Computed values

When K2AgCoF6 in Fm-3m, No. 225 is calculated with PW91, the N(E) within ~0.2 eV of EF is 1.000 states/eV per atom, the spin polarisation of the electronic states near the Fermi level is -68.40 % and the highest spin magnetic moment among all atomic sites is 2.596 μB.
When Ti2BiAlO6 in P4/mmm, No. 123 (P = 2.5 GPa) is calculated with DFT (r2SCAN), the N(E) within ~0.2 eV of EF is 0.060 states/eV per atom.
We ran DFT-PBE on Ba2MgIrO6 in Fm-3m, No. 225 (P = 20 GPa) (remark: not the ground state) and found that its lattice parameter a is 7.841 angstrom, its ρ is 8.090 g cm⁻³, its mean NN distance is 2.101 angstrom, its shortest O–X distance (X in the first shell) is 1.924 angstrom, its longest O–X distance (X = first-shell neighbor) is 1.996 angstrom and its volume change is -11.79 %.
We ran vdW-DF2 on Ga4TeSeS2 in P3m1, No. 156 (under biaxial strain of +1.6% in the (0001) plane) (remark: doubtful: the gap is so narrow that the bands may be inverted) and found that its direction-averaged hole mass mh (harmonic mean) is 0.181 m_0.